DFT results

crystal & symmetry & system & method & result & lab value \\
\hline
Ag2CdSnSe4 & I-4 & temperature: 300, bands: hse06, carriers: holes, doping: 19 & perturbation theory (r²SCAN) & electronic permittivity, as AMSET was given it 9.0 & - \\
Ta3Pd2Se & P4/nmm & - & r2SCAN & net magnetic moment 0.0 μB/atom & - \\
La2AsCl2 & R-3m & - & vdW-DF3-opt2 & volume 29 Å³/atom & - \\
ScTc2SiC & Cmcm & (131) surface & r2SCAN & work function 4.3 eV & - \\
D019 Ti3In & P63/mmc & - & r2SCAN & spin polarisation of the current, negative for the minority spin 0.00 %; lowest plasma frequency of any direction 1.87 eV; highest plasma frequency of any direction 2.70 eV; resistivity times mean free path 24.6 10⁻¹⁶ Ω m²; resistivity times mean free path, along the best axis 16.7 10⁻¹⁶ Ω m²; resistivity times mean free path, along the worst axis 32.3 10⁻¹⁶ Ω m² & - \\
SnAs & Pnnm & - & r²SCAN+rVV10 & formation energy 0.0 eV/atom & - \\
K2Cd2(SO4)3 & P213 & - & HSE06 & net magnetic moment 0.0 μB/atom & - \\
Ca3FeSb & Pm-3m & - & r2SCAN & net magnetic moment 0.0 μB/atom & - \\
AlSi3C3N & R3m & - & HSE06 & complexity factor of the electrons in HSE06 3.3; electron mass in HSE06, in the lightest direction 0.30 mₑ; electron mass in HSE06, in the heaviest direction 0.32 mₑ; least vertical distance from the electrons' band to the next, near its edge, in HSE06 1.91 eV; assured complexity factor of the electrons in HSE06 3.3; assured density-of-states mass of the electrons in HSE06 0.67 mₑ & - \\
Cu5CdSn2Te4Se4 & P-42m & (101) surface plane & PBEsol & surface energy 0.4 J/m2 & - \\
cubic ZrN & - & - & r2SCAN & shear modulus 157 GPa; Young's modulus 392 GPa & shear modulus = 159 GPa (NaCl type), Young's modulus = 510 GPa (fcc) \\
Ti2SiC & P63/mmc & spin-orbit: if heavy & r2SCAN & phonon-limited resistivity at 300 K along the best direction 16.99 μΩ cm; ratio of the highest to the lowest resistivity by direction 1.12; phonon-limited resistivity at 77 K by Ziman's formula in r2SCAN, with any correction for spin-orbit coupling 1.91 μΩ cm; rise of the phonon-limited resistivity with temperature at 300 K in r2SCAN, with any correction for spin-orbit coupling 0.413 % per K; Drude lifetime of the electrons at 300 K in r2SCAN, with any correction for spin-orbit coupling 12.3 fs; plasma energy in r2SCAN, with any correction for spin-orbit coupling 4.74 eV & - \\
Zn2SiO4 & Pc & - & r2SCAN & net magnetic moment 0.0 μB/atom & - \\
Ga2GeTe & I-42d & start: r²SCAN, carriers: holes & G0W0@r²SCAN & hole mass by G0W0, in the lightest direction 0.29 mₑ; hole mass by G0W0, in the heaviest direction 0.39 mₑ; assured density-of-states mass of the holes by G0W0 0.29 mₑ; complexity factor of the holes by G0W0 0.9; assured complexity factor of the holes by G0W0 0.9 & - \\
(NO)(PF6) & Pc & - & the Bethe-Salpeter equation for an X-ray absorption spectrum (on r²SCAN's bands) & cross-section at the first peak of the O K edge by the Bethe-Salpeter equation 9.61 Mb & - \\
NaZrSb & P4/nmm & - & r2SCAN & net magnetic moment 0.0 μB/atom & - \\
BiVO4 & P21/c & - & HSE06 & theoretical least direct gap 3.71 eV & - \\
La4PtCSe2 & R-3m & - & r2SCAN & density 7.19 g/cm³; cohesive energy 5.73 eV/atom; states at Fermi level 0.24 per eV per atom & - \\
LaCuO3 & R-3c & temperature: 300 & Boltzmann equation in the hybrid HSE06 & mean width of the phonons, as a share of their frequency, at 300 K by the Boltzmann equation in HSE06 3.53 %; share of the lattice thermal conductivity that is tunnelling between modes at 300 K by the Boltzmann equation in HSE06 14.23 % & - \\
Zn5Te4Se & P3m1 & - & HSE06+D3 & formation energy -0.6 eV/atom & - \\
MgCdSb4 & C2 & - & r2SCAN & electron-phonon coupling λ with 0.1 holes per atom in r2SCAN 1.15; logarithmic mean energy of the phonons that couple with 0.1 holes per atom in r2SCAN 6.7 meV; superconducting temperature by anisotropic theory with 0.1 holes per atom in r2SCAN 6.9 K; superconducting temperature with 0.1 holes per atom in r2SCAN 6.7 K & - \\
Pd3As2Se8 & P-3m1 & - & r²SCAN+rVV10 & density 5.30 g/cm³; energy above competing phases 111 meV/atom; cohesive energy 3.32 eV/atom & - \\
WRe3C2 & P3m1 & - & r2SCAN & density 18.07 g/cm³; energy above competing phases 61 meV/atom; cohesive energy 7.68 eV/atom; states at Fermi level 0.33 per eV per atom & - \\
wurtzite AlAs & P63mc & carriers: holes & PBEsol, with HSE06's band energies & acoustic phonons' share of the holes' resistance, to the nearest 5% 10 %; holes' density-of-states mass on HSE06's bands 0.55 mₑ & - \\